Computed values

* Sn3Hf2S4Se6 (P3m1, no. 156): HSE12s theoretical band gap 1.13 eV